| formula | symmetry | case | method | result |
|---|---|---|---|---|
| SnBi₂Te₄(0001) surface | R3̄m | Te termination above Bi | r²SCAN+rVV10 | cleavage energy E_cl 19.4 meV/Å²; mean of the two principal surface stresses (tension positive) 0.1 N/m |
| W₃Te₂Se₄(0001) surface | P6̄m2 | Se termination above W, Se and Te | r²SCAN+rVV10 | cleavage energy E_cl 15.5 meV/Å²; mean of the two principal surface stresses (tension positive) 0.0 N/m |
| CuTlSe(001) surface | P4/nmm | Tl termination above Se | r²SCAN+rVV10 | cleavage energy E_cl 28.9 meV/Å²; mean of the two principal surface stresses (tension positive) 0.2 N/m |
| CrTe₃ (chromium tritelluride) | P2₁/c | (100)-oriented surface, Te termination above 2 Te | r²SCAN+rVV10 | cleavage energy E_cl 21.2 meV/Å²; mean of the two principal surface stresses (tension positive) 0.1 N/m |
| β-GaS | P63/mmc | (0001) surface, ending in S over Ga | r²SCAN+rVV10 | cleavage energy E_cl 15.6 meV/Å²; mean of the two principal surface stresses (tension positive) 0.1 N/m |
| NbS₂ (niobium disulfide) | R3̄m | (0001)-oriented surface, S termination above Nb | r²SCAN+rVV10 | cleavage energy E_cl 23.7 meV/Å²; mean of the two principal surface stresses (tension positive) -0.2 N/m |
| Mo₂MnF₁₂(001) surface | P1̄ | F termination above F and F | r²SCAN+U+rVV10 | cleavage energy E_cl 16.9 meV/Å²; mean of the two principal surface stresses (tension positive) 0.1 N/m |
| Bi2Ge2S5 | P-3m1 | (0001) surface, ending in S over Bi | r²SCAN+rVV10 | cleavage energy E_cl 18.2 meV/Å²; mean of the two principal surface stresses (tension positive) 0.1 N/m |
| YPSe₃S(001) surface | P1̄ | Se termination above SeS | r²SCAN+rVV10 | cleavage energy E_cl 16.5 meV/Å²; mean of the two principal surface stresses (tension positive) 0.1 N/m |
| Mn(OH)Cl | Pnma | (001) surface, ending in H over Cl | r²SCAN+U+rVV10 | cleavage energy E_cl 29.1 meV/Å²; mean of the two principal surface stresses (tension positive) 0.2 N/m |
| SnGeS₃(100) surface | P2₁/c | S termination above Ge | r²SCAN+rVV10 | cleavage energy E_cl 21.3 meV/Å²; mean of the two principal surface stresses (tension positive) 0.1 N/m |
| SbS₂(001) surface | C2/m | Sb termination above S | r²SCAN+rVV10 | cleavage energy E_cl 32.7 meV/Å²; mean of the two principal surface stresses (tension positive) 0.1 N/m |
| Pb2CdO2Cl2 | C2/m | (001) surface, ending in Cl over Pb | r²SCAN+rVV10 | cleavage energy E_cl 23.8 meV/Å²; mean of the two principal surface stresses (tension positive) 0.1 N/m |
| I-copper tungsten sulfide(001) surface | I4̄2m | 2 S termination above Cu₂W | r²SCAN+rVV10 | cleavage energy E_cl 20.8 meV/Å²; mean of the two principal surface stresses (tension positive) 0.1 N/m |
| Te4O9 | R-3 | (0001) surface, ending in 3 O over 3 Te, 3 O and 3 O | r²SCAN+rVV10 | cleavage energy E_cl 33.2 meV/Å²; mean of the two principal surface stresses (tension positive) 0.1 N/m |
| PtTe | R-3m | (0001) surface, ending in Te over Pt | r²SCAN+rVV10 | cleavage energy E_cl 39.9 meV/Å²; mean of the two principal surface stresses (tension positive) 0.6 N/m |
| In₂ZnSeS₃(001) surface | P2/m | Se termination above S | r²SCAN+rVV10 | cleavage energy E_cl 17.9 meV/Å²; mean of the two principal surface stresses (tension positive) 0.2 N/m |
| InAsSe3 | Cmc21 | (010) surface, ending in Se over Se and As | r²SCAN+rVV10 | cleavage energy E_cl 18.3 meV/Å²; mean of the two principal surface stresses (tension positive) 0.1 N/m |
| Al₂Mg₂Se₅(0001) surface | P3̄m1 | Se termination above Al | r²SCAN+rVV10 | cleavage energy E_cl 15.0 meV/Å²; mean of the two principal surface stresses (tension positive) 0.1 N/m |
| Na(H3PO4)(HSO4) | P21 | (001) surface, ending in H over O, O and P | r²SCAN+rVV10 | cleavage energy E_cl 35.3 meV/Å²; offset of the empty surface band minimum below the bulk CBM 0.16 eV; mean of the two principal surface stresses (tension positive) 0.1 N/m |
| VO₃(001) surface | C2/m | a half layer of O termination above a half layer of O and 2 O | r²SCAN+rVV10 | cleavage energy E_cl 10.1 meV/Å²; position of filled surface states above the valence band edge 0.11 eV; mean of the two principal surface stresses (tension positive) 0.1 N/m |
| ScAgP₂Se₆(0001) surface | P3̄1c | 3 Se termination above P | r²SCAN+rVV10 | cleavage energy E_cl 17.8 meV/Å²; mean of the two principal surface stresses (tension positive) 0.0 N/m |
| CaMn8S16 | P-3m1 | (0001) surface, ending in 4 S over 4 Mn | r²SCAN+rVV10 | cleavage energy E_cl 25.7 meV/Å²; mean of the two principal surface stresses (tension positive) 0.4 N/m |
| NbBS(0001) surface | R3̄m | S termination above Nb | r²SCAN+rVV10 | cleavage energy E_cl 25.9 meV/Å²; mean of the two principal surface stresses (tension positive) 0.0 N/m |
| MnTa2Te6 | C2/m | (20-1) surface, ending in Te over 2 Te | r²SCAN+rVV10 | cleavage energy E_cl 28.0 meV/Å²; mean of the two principal surface stresses (tension positive) 0.6 N/m |
| C₁₂H₂₂CaO₁₄ (calcium gluconate) | C2 | (001)-oriented surface, H termination above O | r²SCAN+rVV10 | cleavage energy E_cl 20.6 meV/Å²; mean of the two principal surface stresses (tension positive) -0.1 N/m |
| SnGeO3 | R-3 | (0001) surface, ending in Sn over 3 O | r²SCAN+rVV10 | cleavage energy E_cl 17.6 meV/Å²; mean of the two principal surface stresses (tension positive) 0.1 N/m |
| HfS₂ (hafnium disulfide) | R3̄m | (0001)-oriented surface, S termination above Hf, S and S | r²SCAN+rVV10 | cleavage energy E_cl 17.7 meV/Å²; mean of the two principal surface stresses (tension positive) 0.0 N/m |
| ThTe₂I₂(001) surface | C2/m | Te termination above 2 I | r²SCAN+rVV10 | cleavage energy E_cl 14.7 meV/Å²; mean of the two principal surface stresses (tension positive) 0.0 N/m |
| GeP₂ (germanium diphosphide) | Pbam | (010)-oriented surface, P termination above P and P | r²SCAN+rVV10 | cleavage energy E_cl 22.2 meV/Å²; mean of the two principal surface stresses (tension positive) -0.1 N/m |
| Nb₃Cl₈ (triniobium octachloride) | P3̄m1 | (0001)-oriented surface, 3 Cl termination above Cl | r²SCAN+rVV10 | cleavage energy E_cl 16.5 meV/Å²; mean of the two principal surface stresses (tension positive) 0.0 N/m |
| PtSnSe4 | C2/m | (100) surface, ending in Se over Se and PtSn | r²SCAN+rVV10 | cleavage energy E_cl 23.5 meV/Å²; mean of the two principal surface stresses (tension positive) 0.2 N/m |